| Crystal | Space group | System | Theory | Remark | Result |
|---|---|---|---|---|---|
| HfF4(100) | - | ligand transfer F* + BCl3 → Cl* + BFCl2, which hands Cl to a top Hf atom (originally bonded to 6 F), 1.52 nm² cell | transition-state theory on rev-vdW-DF2//r2SCAN+rVV10 | r2SCAN+rVV10 missed its lab check on barriers | base-10 logarithm of the forward rate per unoccupied site in s⁻¹, from the gas at 1 Torr, 150 °C 1.6; base-10 logarithm of the forward rate per unoccupied site in s⁻¹, from the gas at 1 Torr, 250 °C 1.5; base-10 logarithm of the forward rate per unoccupied site in s⁻¹, from the gas at 1 Torr, 350 °C 1.4; log10 of the rate coefficient in s⁻¹ for crossing the activation barrier from the adsorbed state, 150 °C 9.2; log10 of the rate coefficient in s⁻¹ for crossing the activation barrier from the adsorbed state, 250 °C 9.8; log10 of the rate coefficient in s⁻¹ for crossing the activation barrier from the adsorbed state, 350 °C 10.2 |
| Cu2HfIn | Fm-3m | averaged over orientations, single crystal with fully diffuse surfaces | PBEsol + a Boltzmann size-effect model | not checked against measurements; its bulk resistivity comes from a calculation that missed its lab check | 295 K resistivity of a square nanowire, 5 nm × 5 nm cross-section 37.2 micro-ohm cm; 295 K resistivity of a square nanowire, 10 nm × 10 nm cross-section 24.6 micro-ohm cm; 295 K resistivity of a square nanowire, 20 nm × 20 nm cross-section 18.4 micro-ohm cm; 295 K resistivity of a square nanowire, 50 nm × 50 nm cross-section 14.8 micro-ohm cm |
| (EtCp)Rh(COD)/CH3OH thermal ALD process for Rh on Rh(111) | - | doses: 10 Pa for 2 s then 100 Pa for 10 s, with 5 s purges, cod: 1,5-cyclooctadiene | a mean-field microkinetic model on r2SCAN+rVV10//rev-vdW-DF2 (worse than guessing on published processes) | this model missed its lab check; the model has no sink for the precursor's carbon, so any that stays limits growth; the slab's lower magnetic state isn't used; no growth of Rh, with solid C favoured; that may be false, as this functional puts deposition too far uphill | net GPC (Rh, 100 °C) 0.00 atoms/nm²; net GPC (Rh, 200 °C) 0.00 atoms/nm²; net GPC (Rh, 300 °C) 0.00 atoms/nm²; net GPC (Rh, 400 °C) 0.00 atoms/nm² |
| conversion of the ring species cyclo[C(CC)CHCHCHCHCH]* to cyclo[C(CC)CCHCHCHCH]* with release of H* onto Mo(111) | - | - | harmonic transition-state theory on rev-vdW-DF2 | this method missed its lab check on barriers; a lower minimum than the products' lies just after the saddle | log10(k_rev/s⁻¹) at 300 °C, per site at unit coverages 4.8 |
| α-cristobalite SiO2(101) with 4.9 single silanols per nm² | - | Cl atom (in Cl2OV; bonded to V; one of 2 alike) of the adsorbed product of the step O-H* + VOCl3 → O-VOCl2* + HCl, coverage 0.61 per nm² | PBEsol ΔSCF on r2SCAN+rVV10 geometries | not checked against measurements; the product may have lower forms | Cl 2p3/2 core-electron binding energy shift (ΔCEBE) relative to Cl bound to V in an isolated VOCl3 molecule -0.72 eV |
| gaseous HfH(iPr)3 | - | name: hydridotriisopropylhafnium | PBE0-D3(BJ)//ωB97X-D3(BJ) | not checked against measurements | vertical IP 8.01 eV; adiabatic IE with rearrangement upon ionization 7.19 eV |
| β-Si3N4 | - | carbon–oxygen defect pair (CSi–ON), charge 0, spin 1/2, on the N site with 3 Si at a mean 1.73 Å, about Cs symmetry, nucleus: Si with 4 N at 1.73 to 1.74 Å, 4.68 Å from the atom with the most spin, mean of 2 alike | DD-PBE0 on HSE06 geometries | - | integrated spin magnetization in the atom's Voronoi volume 0.002 electrons |
| Zr3Al2 | P4_2/mnm | r2SCAN structure | PBEsol | - | average carrier speed at the Fermi level 2.33 ×10⁵ m/s |